Simulation summary

RPBE//rev-vdW-DF2 run on the reaction (CH3)2NNH2* → N(CH3)2* + NH2* on Ru(0001) precovered with 9.8 O per nm², 1.02 nm² cell (remark: any barrier to entering the layer is left out) finished: energy of the transition state relative to the gas-phase reactant = 0.28 eV
RPBE//rev-vdW-DF2 run on elementary step Si2Cl6* → SiCl2SiCl3* + Cl* on the Si-precovered (15.8 per nm²) Si-terminated PtSi(011) surface, axes b < a < c, slab cell with a surface area of 1.58 nm² (remark: the search may have missed a lower arrangement of the layer; DFT didn't follow the whole path) finished: energy of the transition state relative to the gas-phase reactant = 1.28 eV
RPBE//rev-vdW-DF2 run on elementary step CH3CH2OH(ads) → CH3CH2O(ads) + H(ads) on Mo(110) at a toluene precoverage of 1.1 nm⁻², slab cell with a surface area of 1.75 nm² (remark: any barrier to entering the layer is left out) finished: energy of the transition state relative to the gas-phase reactant = 0.25 eV
optB88-vdW//rev-vdW-DF2 run on reaction Cu(P(CH3)3)(acac)* → Cu(P(CH3)3)* + acac* on Al-terminated θ-CuAl2(001) precovered with 16.4 H per nm², 1.83 nm² cell, acac: acetylacetonate (remark: the same calculation in rev-vdW-DF2 missed its lab check on clean surfaces' barriers; the surface itself rearranges; the layer rearranges into a higher form than its reference, and a lower one may exist; may include a further rebuilding of the surface; further bonds break past the saddle) finished: energy of the transition state relative to the gas-phase reactant = -2.02 eV